Calculated properties

[r²SCAN+U] monoclinic In2CrO3 (P2_1/c): enthalpy of formation = -1.7 eV/atom
[DFT-r2SCAN] tetragonal Na3CdOF3 (P4/mmm), (112) facet: surface energy per unit area = 0.7 J m-2